Crystal; Symmetry; Functional; Remark; Result
InSbSe; Pm; r2SCAN+rVV10; -; "m*_e (∥ layers) 0.31 mₑ; density of states effective mass for electrons 0.38 mₑ; N_C (300 K) 6e+18 per cm³; energy separation between the two lowest conduction bands 0.79 eV; hole eff. mass 0.72 mₑ; hole effective mass parallel to the layers 0.88 mₑ"
C4H14Cl2NO8Sm; P2_1; r2SCAN+rVV10; -; "hole eff. mass (b direction) 3.9 mₑ; hole effective mass along a direction 10° from [10−1] 19 mₑ"
K2Cr3As3; Amm2; r²SCAN; -; "occupation n_3p per K atom 6.0; DOS-weighted average of E − E_F over occupied K 3p states -15.01 eV; occupation n_3d per Cr atom 5.0; DOS-weighted average of E − E_F over occupied Cr 3d states -2.08 eV; occupation n_4s per As atom 1.7; DOS-weighted average of E − E_F over occupied As 4s states -10.76 eV"
C18H14FNO2; P-1; HSE06; -; "computed smallest direct gap 3.55 eV; computed energy gap including spin-orbit interaction 3.55 eV"
C26H18N6O12; P-1; HSE06; -; computed band gap 2.96 eV
Tl2BiScTe4; P2/m; r2SCAN+rVV10 shifted to the HSE06 gap; -; "principal index of refraction at λ = 589 nm with vibration direction 8° from c 4.90; refractive index (589 nm, nearly ⊥ bc plane) 5.25; refractive index for 589 nm light polarised parallel to the b-axis 5.38"
CaGdGa3O7; Cmm2; r²SCAN; -; "occupation n_4p per Ga atom 0.8; occupied Ga 4p band center relative to the valence band maximum -2.91 eV; occupation n_2p per O atom 5.0; occupied O 2p band center relative to the valence band maximum -1.74 eV"
Ca2Zn4InAl3; P-4m2; r²SCAN; -; "occupation n_3p per Al atom 3.2; DOS-weighted average of E − E_F over occupied Al 3p states -2.51 eV"
TaPtGe; Pnma; r²SCAN; -; "R at λ = 450 nm 46 %; R at λ = 550 nm 46 %; R at λ = 633 nm 48 %; R at λ = 650 nm 49 %"
K4LaNp3O12; Im-3m; r²SCAN; -; "hole effective density of states (Nv) at room temperature 4.7e+20 per cm³; spacing between the uppermost valence band and the next one of like spin 0.42 eV; energy offset to the valence-band maximum of the other spin channel 1.31 eV"
Ta4V3; P6/mmm; r²SCAN; metallic, and in good metals electrons carry most of the heat; "electronic thermal conductivity from the Wiedemann–Franz law at room temperature 12 W m-1 K-1; B/G ratio 3.39; speed of longitudinal sound waves 4.70 km/s; shear-wave speed c_s 2.16 km/s; mean sound velocity v_m 2.44 km/s; Debye characteristic temperature 287 K; minimal lattice thermal conductivity (k_min) 0.79 W m-1 K-1"
Y6Co2Ag; Immm; r²SCAN; -; "partial DOS of Y 4d states at E_F per eV and Y atom 1.02; partial DOS of Co 3d states at E_F per eV and Co atom 0.61; partial DOS of Ag 4d states at E_F per eV and Ag atom 0.081"
CsYPtTe3; P2_1/m; r2SCAN+rVV10; -; "average atomic basin volume of cesium from Bader analysis 39.9 Å³; average atomic basin volume of yttrium from Bader analysis 16.3 Å³; average atomic basin volume of platinum from Bader analysis 23.5 Å³; average atomic basin volume of tellurium from Bader analysis 41.8 Å³"
Li2MnIrO6; C2; r2SCAN+U; -; CBM effective mass 10.00 mₑ
RbRa2AtO6; R-3; r2SCAN shifted to the HSE06 gap; -; "refractive index n (λ → ∞) 1.89; high-frequency dielectric constant 3.59; optical constant n at 589 nm 1.94; double refraction at long wavelengths 0.010; birefringence (λ = 589 nm) 0.012; Abbe number V_d 25"
Ba2Ag2NiO2Se2; I4/mmm; r²SCAN; -; CBM effective mass 0.96 mₑ
Rb2LiPuBr5; Cmc2_1; r2SCAN+rVV10; -; "spontaneous magnetization 0.24 T; spin polarisation at the Fermi level 100 %"
Sc3AlB4; Pmmm; r²SCAN; -; "unscreened plasma frequency 3.94 eV; rms band velocity at the Fermi level 5.31 ×10⁵ m/s; interconnect figure of merit ρλ 17.5 ×10⁻¹⁶ Ω m²; lowest plasma frequency ω_p 3.37 eV; maximum plasma frequency 4.89 eV; product of resistivity and electron mean free path along the most favourable axis 11.0 ×10⁻¹⁶ Ω m²"
LiTl3Mn2Br9; P-3m1; r2SCAN+U+rVV10; -; "unscreened plasma frequency 0.97 eV; rms band velocity at the Fermi level 3.07 ×10⁵ m/s; interconnect figure of merit ρλ 165 ×10⁻¹⁶ Ω m²; lowest plasma frequency ω_p 0.71 eV; maximum plasma frequency 1.08 eV; product of resistivity and electron mean free path along the most favourable axis 136 ×10⁻¹⁶ Ω m²"
HfZrAl2; P4/mmm; r²SCAN; -; "V_zz(Hf) 10.7 ×10²¹ V/m²; EFG asymmetry parameter η at the Hf site 0.00; Hf quadrupolar coupling constant C_Q (absolute value) 875 MHz; highest-frequency Hf NQR line 187 MHz; V_zz(Zr) 3.07 ×10²¹ V/m²; EFG asymmetry parameter η at the Zr site 0.00"
Sr3In2As4; C2/c; r2SCAN+rVV10 shifted to the HSE06 gap; -; "computed absorption onset energy minus bandgap 0.21 eV; photon energy hν at the 10 per micron onset of direct absorption 2.34 eV; absorption coefficient at 589 nm from direct transitions 5.1 per μm; limiting efficiency of a 0.5-micrometre-thick solar cell based on the direct absorption spectrum 26.8 %"
DyCo2Ge2; I4/mmm; r²SCAN; -; "unscreened plasma frequency 3.52 eV; rms band velocity at the Fermi level 3.91 ×10⁵ m/s; interconnect figure of merit ρλ 16.3 ×10⁻¹⁶ Ω m²; lowest plasma frequency ω_p 3.15 eV; maximum plasma frequency 4.16 eV; product of resistivity and electron mean free path along the most favourable axis 12.5 ×10⁻¹⁶ Ω m²"
Li2ScSbO; P4/mmm; r²SCAN; -; density of states at the Fermi level 0.021 per eV per atom
PtSnTe; P2_13; r2SCAN shifted to the HSE06 gap; -; "absorption coefficient at 589 nm from direct transitions 51 per μm; limiting efficiency of a 0.5-micrometre-thick solar cell based on the direct absorption spectrum 2.9 %"